Within r2SCAN meta-GGA, aluminum on the Ru sublattice at the Σ3 (112)[1$\bar{1}$0] symmetric tilt grain boundary in RuAl with the CsCl structure (areal solute density 4.59 atoms/nm²) (remark: the solute changed the boundary's structure) is found to have a shortest aluminum-ruthenium distance of 2.50 angstrom, a minimum Al-Al internuclear distance of 2.58 angstrom and an expansion normal to the boundary relative to the clean boundary of 0.04 angstrom.
Al guest atoms at the symmetric (10$\bar{1}$1)[1$\bar{2}$10] tilt boundary of hcp Ru (substitutional solute on the Ru site, 7.6 atoms nm⁻²) was studied in r2SCAN meta-GGA, where its shortest aluminum-ruthenium distance equals 2.52 angstrom, its minimum Al-Al internuclear distance equals 2.70 angstrom, its Al solute Bader net charge equals 2.04 e and its expansion normal to the boundary relative to the clean boundary equals -0.07 angstrom.